Simulation summary

La4Au3Ge (Pmm2) by DFT-PBEsol → E_f -0.8 eV atom⁻¹
tetragonal Rh2Cu3 intermetallic (I4/mmm), under 16 GPa pressure by DFT (r2SCAN) → cell parameter a 2.618 angstrom, lattice parameter c 17.11 angstrom, density ρ 11.23 g/cm³, average nearest-neighbor distance 2.496 angstrom, shortest bond length from Cu to its first coordination sphere 2.420 angstrom, longest Cu–X distance (X = first-shell neighbor) 2.618 angstrom
Mg2PbSiAs4 (I-4) by BEEF-vdW → wavenumber of the lowest-lying optical phonon at the Brillouin zone centre (negative if imaginary) 57.15 1/cm
orthorhombic Ti2Rh2Co3Ni intermetallic (Fmmm) by r2SCAN+SOC → mean density of states in a window of roughly ±0.2 eV centred on E_F 0.900 states/eV per atom